Within HSE06, zirconium-site lithium (Li$_\text{Zr}$) in monoclinic zirconium dioxide (P2$_1$/c, monoclinic) (charge -2, spin 1/2, about C1 symmetry, nucleus: Li with 5 O at 1.93 to 2.29 Å, part of the defect, 2.18 Å from the atom with the most spin) (remark: this charge is never the stable one) is found to have an A(⁷Li) principal value (smallest in magnitude) of 2.67 MHz, a ⁷Li A-tensor eigenvalue with the second-largest absolute value of -3.76 MHz and a largest-magnitude principal value of the ⁷Li hyperfine tensor of -4.07 MHz.
Within HSE06, Li on Al's site next to O on N's site in wurtzite AlN (P63mc) (charge 0, spin 1/2, about Cs symmetry, nucleus: Li with 3 N at 1.92 to 2.35 Å and 1 O at 2.03 Å, part of the defect, 2.35 Å from the atom with the most spin) is found to have an A(⁷Li) principal value (smallest in magnitude) of -2.70 MHz, a ⁷Li A-tensor eigenvalue with the second-largest absolute value of -10.6 MHz and a largest-magnitude principal value of the ⁷Li hyperfine tensor of -11.0 MHz.